Calculated properties

RPBE//rev-vdW-DF2 run on reaction CoCp(CO)2* → CoCp(CO)* + CO* on Si-terminated CoSi2(111) precovered with 16.1 Si per nm², surface cell area 1.49 nm² finished: Ea,app (from the gas-phase reactant) = 1.10 eV, ΔETS relative to the clean surface (gas-phase reference for both) = 0.00 eV